Relaxed structures from a DFT study of Rh(hfac)(CO)2 adsorbed on Rh(111) precovered with 0.6 hfac per nm²

They can include metastable forms and reference structures, such as a clean host or a free molecule. Learned potentials proposed many of the starting structures, and made any amorphous part.

A slab (C12F12H2O6Rh101), relaxed in rev-vdW-DF2 with the first 50 atoms held:
133
Lattice="13.4753 0 0 -6.7377 11.67 0 0 0 27.5" pbc="T T F"
Rh 0 1.556 6
Rh 2.695 1.556 6
Rh 5.39 1.556 6
Rh 8.085 1.556 6
Rh 10.78 1.556 6
Rh -1.347 3.89 6
Rh 1.348 3.89 6
Rh 4.043 3.89 6
Rh 6.738 3.89 6
Rh 9.433 3.89 6
Rh -2.695 6.224 6
Rh 0 6.224 6
Rh 2.695 6.224 6
Rh 5.39 6.224 6
Rh 8.085 6.224 6
Rh -4.043 8.558 6
Rh -1.347 8.558 6
Rh 1.348 8.558 6
Rh 4.043 8.558 6
Rh 6.738 8.558 6
Rh -5.39 10.892 6
Rh -2.695 10.892 6
Rh 0 10.892 6
Rh 2.695 10.892 6
Rh 5.39 10.892 6
Rh 1.348 0.778 8.2
Rh 4.043 0.778 8.2
Rh 6.738 0.778 8.2
Rh 9.433 0.778 8.2
Rh 12.128 0.778 8.2
Rh 0 3.112 8.2
Rh 2.695 3.112 8.2
Rh 5.39 3.112 8.2
Rh 8.085 3.112 8.2
Rh 10.78 3.112 8.2
Rh -1.347 5.446 8.2
Rh 1.348 5.446 8.2
Rh 4.043 5.446 8.2
Rh 6.738 5.446 8.2
Rh 9.433 5.446 8.2
Rh -2.695 7.78 8.2
Rh 0 7.78 8.2
Rh 2.695 7.78 8.2
Rh 5.39 7.78 8.2
Rh 8.085 7.78 8.2
Rh -4.043 10.114 8.2
Rh -1.347 10.114 8.2
Rh 1.348 10.114 8.2
Rh 4.043 10.114 8.2
Rh 6.738 10.114 8.2
Rh 2.691 9.339 10.349
Rh 2.699 0.003 10.36
Rh 5.394 0.022 10.374
Rh 8.079 0.005 10.366
Rh 13.473 0.001 10.351
Rh 1.351 2.336 10.358
Rh 4.059 2.328 10.387
Rh 6.744 2.327 10.376
Rh 9.406 2.321 10.399
Rh 12.116 2.327 10.36
Rh 0.002 4.676 10.36
Rh 2.696 4.67 10.356
Rh 5.394 4.661 10.359
Rh 8.087 4.661 10.359
Rh 10.778 4.659 10.359
Rh -4.038 7.001 10.355
Rh -1.345 7.005 10.359
Rh 1.346 7.036 10.403
Rh 4.043 7.001 10.354
Rh 6.741 7 10.357
Rh -5.388 9.336 10.357
Rh -2.69 9.344 10.358
Rh -0.003 9.344 10.355
Rh 5.391 9.337 10.356
Rh 4.018 11.665 10.393
Rh 0.007 1.558 12.527
Rh 2.678 1.554 12.526
Rh 10.798 1.559 12.532
Rh -1.337 3.893 12.53
Rh 1.348 3.89 12.527
Rh 4.031 3.903 12.523
Rh 6.75 3.924 12.519
Rh 9.453 3.899 12.537
Rh -2.69 6.211 12.528
Rh 0.006 6.225 12.535
Rh 2.705 6.211 12.529
Rh 5.397 6.22 12.523
Rh 8.099 6.231 12.523
Rh -1.367 8.529 12.524
Rh 4.086 8.528 12.515
Rh -4.04 8.556 12.525
Rh 6.752 8.556 12.526
Rh -5.389 10.89 12.528
Rh -2.709 10.88 12.527
Rh 2.764 10.852 12.546
Rh 5.422 10.89 12.522
Rh 5.38 1.555 12.59
Rh 1.371 8.571 12.602
Rh -0.042 10.86 12.554
Rh 8.091 1.54 12.752
O 1.828 9.947 14.254
C 0.748 10.806 14.469
O 5.807 1.706 14.573
C 7.964 0.543 14.67
C 7.114 1.696 14.764
H 8.94 0.618 15.166
F 7.024 4.023 15.336
F -0.411 8.918 15.395
C -0.143 10.235 15.587
F 0.126 0.843 15.745
C 7.583 2.835 15.685
F 8.927 2.998 15.693
F -3.964 8.689 15.668
F -1.321 10.877 15.708
F 11.489 0.265 15.8
H -5.609 10.366 15.849
F 8.355 6.843 15.901
C 12.617 0.388 16.553
C 8.82 7.934 16.557
C 7.288 9.955 16.674
F 0.499 10.336 16.783
F 7.197 2.572 16.955
C 7.643 8.705 17.19
C 6.224 10.698 17.193
F 12.385 1.32 17.492
F -3.794 7.518 17.501
O 7.107 8.065 18.148
O 5.442 10.4 18.148
Rh 5.524 8.697 19.274
C 5.593 7.168 20.305
C 4.099 9.267 20.299
O 5.634 6.216 20.946
O 3.209 9.623 20.932
